First-principles data

When Mo at the Ge position (Mo_Ge) in cristobalite-like GeSe₂ (I4̄2d) is calculated with DD-RSH-CAM, the d_min(Mo–Se), q = -2 is 2.41 Å, the displacement of Mo from the lattice site in charge state -2 is 0.48 Å, the d_min(Mo–Se), q = -3 is 2.51 Å and the displacement of Mo from the lattice site in charge state -3 is 0.54 Å.